Calculated properties

Calculations on Ga solute in Al1 Mo3 (space group No. 223) (chemical potentials bounded by the elemental phases or spontaneous vacancy formation, competing compounds not considered) with PBEsol on r2SCAN geometries (remark: the same calculation in r2SCAN missed its lab check; this route is in doubt) yield an equilibrium activation energy Q for diffusion via Mo vacancies in the Mo-rich limit, measured from its lowest-energy site of 7.66 eV and an Al-rich equilibrium activation enthalpy of diffusion via V_Mo, with its most stable site as the zero of energy of 6.07 eV.
With r2SCAN+rVV10, we obtain for the reaction GeH3(g) + H* → GeH4(g) (abstraction by a radical) at a surface Ge atom next to Si on hydrogen-covered Si(001) with a (2×1) reconstruction (in-plane supercell area of 2.36 nm²) (remark: not checked against measurements) an E_ads before reaction (negative = bound) of -0.21 eV, a reaction energy from separated reactants to separated products of -0.53 eV, a reaction energy from isolated reactants to adsorbed products (before desorption) of -0.69 eV and a ΔE for desorption of the volatile product of 0.15 eV.
Calculations on Sn_2 cluster on Si(100)-(2×1) with H on both dimer atoms, one apiece (most stable structure located, not reacted with the substrate) with HSE06+D3(BJ)//r2SCAN+rVV10 (remark: the same calculation in r2SCAN+rVV10 missed its lab check; the intact adatom is only metastable; rests on an intact structure that is metastable against reacting with the surface; the flat form isn't level) yield a cluster binding energy per atom vs. separated adatoms on the surface (positive = bound) of 0.83 eV and a single-atom removal energy, referenced to an isolated adatom on the surface of 1.66 eV.
With RPBE//r2SCAN+rVV10, we obtain for the reaction O-W(NtBu)2(NMe2)* + H2O → O-W(NtBu)2(OH)* + HNMe2 (co-reactant's ligand exchange; following O-H* + W(NtBu)2(NMe2)2 → O-W(NtBu)2(NMe2)* + HNMe2; the grafted W is bonded to two O of the surface) on hydroxylated (-111) surface of monoclinic HfO₂, bearing 2.3 terminal and 2.3 bridging OH groups per square nanometre (A = 1.31 nm² per surface cell) (remark: r2SCAN+rVV10 missed its lab check on barriers; a higher saddle may lie on the way; the barrier may be largely the molecule's release from another site) an activation barrier from the adsorbed state of 1.70 eV, a relative energy of the transition state (zero = separated reactants) of 1.15 eV and a reverse barrier from the adsorbed products of 1.62 eV.
Calculations on gaseous TePhCl (name: chloro(phenyl)tellurium) with ωB97M-V//ωB97X-D3(BJ) yield a change in cation energy upon geometry optimization from the neutral structure of -0.26 eV and an energy change on structural relaxation of the anion after vertical electron attachment of -0.99 eV.
With rev-vdW-DF2//r2SCAN+rVV10, we obtain for the reaction HCl(g) → HCl(surface, split or whole) on α-quartz SiO2(10-10) with 7.6 vicinal silanols per nm², after adsorbing 1.5 HCl per nm² (1.31 nm² cell) (remark: not checked against measurements) an integral reaction energy at this coverage, averaged from zero coverage of -0.37 eV and a mean ΔE_rxn from 0.8 nm⁻² up to this coverage of -0.38 eV.
With HSE06 on r2SCAN geometries, we obtain for a Zn atom (bonded to 4 O; 2.40 Å from the defect) at interstitial H (charge +1; as a hydroxyl; nearest metals Zn at 2.4 Å, Ga at 2.4 Å, Ga at 2.6 Å, Zn at 2.6 Å and Ga at 2.8 Å) in amorphous Ga-Zn oxide (Ga:Zn = 2:1) (remark: such values missed their lab check; a learned potential made the glass; includes a lasting rearrangement of the glass) a zinc-67 quadrupolar coupling C_Q of 15.4 MHz.
With HSE, we obtain for Al on Si's site next to N on O's site in Si2N2O (space group Cmc21) (charge 0, spin 1, about C1 symmetry, nucleus: N with 3 Si at 1.70 to 1.74 Å, 2.73 Å from the atom with the most spin) a ¹⁴N Fermi contact hyperfine constant of 3.51 MHz, a nitrogen-14 anisotropic hyperfine parameter (A∥ − a)/2 of 1.92 MHz, a quadrupolar coupling constant C_Q for nitrogen-14 of -1.90 MHz, an asymmetry of the EFG tensor of 0.02, a spin-up minus spin-down electron count in the atom's Voronoi cell of 0.063 electrons and an atomic s spin population ρ_s (PAW sphere) of 0.003 electrons.
With r2SCAN+rVV10, we obtain for polar o-HfO₂ co-doped on the cation sublattice with Y (12.5%) and Mo (6.25%) (zero stress, single Hf₂₆Y₄Mo₂O₆₄ SQS, homogeneous polarization switching via Pbcm, O ions crossing the cation planes) (remark: this method missed its lab check; real films switch at far lower fields) an intrinsic coercive field from the maximum slope of the switching path, forward of 18.8 MV/cm and a backward intrinsic coercive field (maximum-slope estimate from the switching path) of 19.3 MV/cm.
With r2SCAN on r2SCAN+rVV10 geometries, we obtain for the reaction Sn-O + H2O → Sn-OH + H-O of one molecule with one Sn-O bond in vitreous SnO₂ (for one representative 2.22 Å Sn–O bond, attacked Sn coordinated by 7 O, leaving O by 3 Sn, at 113° and 139° to the breaking bond) (remark: barely checked against measurements; a learned potential made the glass; other bonds change too; probably about 0.2 eV too low, to judge by coupled cluster on molecules; the search is unsure in glasses with a metal; the attacked bond doesn't fully break) a transition-state energy above the molecule's lowest state beside the bond of 1.36 eV.
With GGA-PBEsol, we obtain for a single Re adatom on bare wurtzite ZnO(10-10) (unreacted with the surface) (remark: the same calculation in r2SCAN+rVV10 missed its lab check; rests on an intact structure that is metastable against reacting with the surface) an adsorption energy relative to the isolated gas-phase atom (positive = exothermic) of 2.06 eV.
Calculations on an additional ruthenium atom in the amorphous WO₃ matrix (energetically preferred site of each cell, arithmetic mean over cells) with r²SCAN (remark: not checked against measurements; a learned potential made the glass) yield a (4+/3+) CTL above the VBM of 1.29 eV and a (3+/2+) CTL above the VBM of 1.95 eV.